Calculated properties

Mn2PtNi9 (P-3m1) by PBEsol -> energy of mixing ΔE_mix (reference states: MnNi3 and PtNi3, both in space group Pm-3m) 17.15 meV/atom, VRH Poisson's ratio 0.293, polycrystalline longitudinal sound velocity 5.742 km/s, aggregate shear-wave velocity VS 3.108 km/s, Debye temperature (elastic) 462.4 K